- bare Cu(111) versus methylated amorphous SiO2 (a model of SiOCH), with 2.8 Si-CH3 and 1.4 OH per nm², initial uptake of RuO4 after the inhibitor trichloro(propyl)silane (100 Pa; a full layer wherever it stays), precursor at 10 Pa: transition-state theory on optB88-vdW//r2SCAN+rVV10 (no better than guessing on published processes) (remark: r2SCAN+rVV10 missed its lab check on sticking probabilities; first steps on ideal surfaces, not a film's selectivity; one patch of a glass that a learned potential made; the slab may have a lower form; this approach missed its lab check on selectivity; uptake on Cu(111) is rough; uptake on SiOCH may be too low) log10 of the uptake rate ratio of Cu(111) to SiOCH at 150 °C 12.0, log10 of the uptake rate ratio of Cu(111) to SiOCH at 250 °C 10.5, log10 of the uptake rate ratio of Cu(111) to SiOCH at 350 °C 9.5